Simulation summary

formula, case, method, remark, energy relative to AbBcBbA BcCaCcB stacking [meV per unit cell], vertical distance between the nearest atomic planes of adjacent layers [Å], electrostatic potential step Δφ across the slab (vacuum above minus below) [mV]
parallel bilayer of WSi2N4 with its upper layer shifted 5/12 of the cell's long diagonal from AbBcBbA AbBcBbA stacking, "sites lettered from the bottom, anions in capitals, AbBcBbA BcCaCcB is at 1/3", r2SCAN+rVV10, not checked against measurements, 7.03, 3.042, 87.5